DFT results

Experimentally, bulk MoSe2 (P63/mmc) has a smallest direct gap of 1.57 eV (300 K, A exciton transition energy, exciton binding not added). We ran r²SCAN+rVV10 on a 2D form of 3R-molybdenum diselenide (3 layers) and found that its calculated smallest direct gap is 1.503 eV. When Hf substituting for Zr in ZrSi2 (C2/c) (1 in 10) is calculated with DFT (PBE), the density of states within about 0.4 eV of the Fermi level is 0.254 states/eV per atom. When the CdHg₄ZnSe₆(010) surface (Cm) (12.8 Å film) is calculated with PBE+D3(BJ), the ionization potential is 5.5 eV. We ran DFT (PBE) on the ordered ZnS₀.₂₅Se₀.₅Te₀.₂₅(112̄0) surface (P3m1) (6.1 Å film) and found that its surface energy is 0.2 J/m². When a Zr dopant on a Nb site (Zr_Nb) in TiTaNbC₃ (P3m1) (1 in 4) is calculated with DFT (PBE), the density of states within about 0.4 eV of the Fermi level is 0.318 states/eV per atom. We ran EAM (force field) on the (010) surface of CoFe (P21/m) (4.0 Å film) and found that its surface energy is 1.8 J/m². When the C40 chromium disilicide(0001) surface (12.6 Å film) is calculated with r2SCAN meta-GGA (remark: doubtful), the mean distance to the nearest neighbour is 2.403 Å, the distance between the film's outermost nuclei is 10.61 Å and the shortest distance between two atoms is 2.333 Å. When Fe₂CoPd (P4/mmm) is calculated with SevenNet-l3i5 (machine-learned potential) (remark: doubtful: it relaxed to a cell whose proportions differ from the given one's by over 8%), the lowest optical phonon at the zone centre (negative if imaginary) is -182.7 cm⁻¹. When a neutral Ni-on-Si antisite in CoNi3Si8 (Pm-3m) (24-atom cell) is calculated with DFT-LDA, the density of states within about 0.4 eV of the Fermi level is 0.318 states/eV per atom. When ordered Ta₀.₅Nb₀.₅P (P6̄m2) is calculated with DFT (PBE), the density of states within about 0.4 eV of the Fermi level is 0.242 states/eV per atom. We ran DFT (PBEsol) on In₆Ga₆As₂PSb₉ (P1) and found that its volume is 30 Å³ per atom. As measured, PtMn (P4/mmm) has an ordered moment of 4.3 μB (for Mn, atomically ordered). When L10 PtMn is calculated with r2SCAN meta-GGA (remark: not the ground state), the density of states within about 0.2 eV of the Fermi level is 0.231 states/eV per atom, the mean Fermi velocity is 9.915 10⁵ m/s, the spin polarisation near the Fermi level is -3.22 % and the largest spin moment on one atom is 4.095 μB. When a neutral Sc vacancy (site 4 of 4) in ScAlN2 (P3m1) (48-atom cell) is calculated with DFT (PBE), the net spin moment of the cell is 2.999 μB and the largest spin moment on one atom is 0.477 μB. We ran DFT (PBEsol) on a neutral H interstitial in SnSiGeO6 (P1) (27-atom cell, from the pure elements) and found that its formation energy is 0.4 eV. When a sheet of Mo3S4SeTe (Cm) (1 layer) is calculated with r²SCAN+rVV10 (remark: doubtful), the electron affinity is 3.9 eV. When the D03 triiron aluminide(110) surface (8.0 Å film) is calculated with MEAM (force field), the surface energy is 2.1 J/m². Experiment gives bulk AuGa (B31, Pnma) a band gap of 0 eV (a metal, no gap). When the AuGa(001) surface (Pnma) (9.7 Å film) is calculated with DFT (PBE), the calculated band gap is 0.0 eV. When the neutral Se vacancy (V_Se) (site 1 of 3) in NbMoSSe₃ (P3m1) (24-atom cell) is calculated with PBE+D3(BJ), the density of states within about 0.4 eV of the Fermi level is 0.290 states/eV per atom. When the LaNi₂Ge₂(100) surface (I4/mmm) (8.3 Å film) is calculated with DFT (PBEsol), the work function is 3.9 eV. As measured, CdS (P63mc) has a bulk modulus of 61.5 GPa. When cubic cadmium sulphide (F4̄3m) is calculated with PET-OMAD-S (machine-learned potential), the bulk modulus is 60 GPa. When Hg substituting for Al (site 1 of 2) in InGa3Al2N6 (P3m1) (1 in 6) is calculated with DFT (PBE) (remark: doubtful: it includes the strain energy of another functional's geometry), the substitution energy is 5.9 eV. We ran r2SCAN meta-GGA on ordered Mg₀.₅Cd₀.₅Al₀.₅In₁.₅S₄ (R3m) and found that its mean electron effective mass is 0.45 electron masses. We ran rev-vdW-DF2 on Cd₄Hg₂SeSTe₄ (C2) and found that its formation energy is -0.4 eV per atom. We ran MACE-MPA-0 (machine-learned potential) on the (11-20) surface of La2IrAgSb2 (R3m) (4.7 Å film) and found that its surface energy is 0.7 J/m².